Simulation summary

We ran PBEsol on Ta at the Σ5 (210)[001] symmetric tilt grain boundary in fcc Cu (one solute atom per 0.86 nm²) (remark: only its sign in r2SCAN was checked against measurements) and found that its free-surface minus interface segregation energy per solute atom (Rice-Wang, negative = embrittling), with the most stable site on either fracture surface is 0.14 eV.
We ran PBEsol on N at the Σ9 symmetric tilt boundary with GB plane (114) and tilt axis [11̄0] in bcc Mo (solute concentration at the boundary of 1 atom/0.84 nm²) (remark: only its sign in r2SCAN was checked against measurements) and found that its free-surface minus interface segregation energy per solute atom (Rice-Wang, negative = embrittling), with the most stable site on either fracture surface is -0.51 eV.